Compound & Symmetry & Case & Method & Result \\
\hline
Zr3TiO8 & Pmm2 & - & SevenNet-l3i5 (machine-learned potential) & heat of formation -3.2 eV atom⁻¹ \\
Rh$_{5}$B$_{4}$ & P6$_{3}$/mmc & uniaxial strain ∥ [11-20]: -2% & MACE-MPA-0 (machine-learned potential) & strain energy 2.146 meV/atom; axial stress under uniaxial loading (tensile positive) -3.078 GPa \\
Ru2CoNiSi8 & Cm & -3% uniaxial strain along [001] & revTPSS & near-Fermi-level density of states (DOS, window half-width ≈ 0.4 eV) 0.297 states/eV per atom \\
Na$_{2}$PdC$_{2}$ & P-3m1 & (0001) plane strained biaxially by +2.4%, remaining dimensions unchanged & DFT (PBEsol) & average electron effective mass 0.21 mₑ \\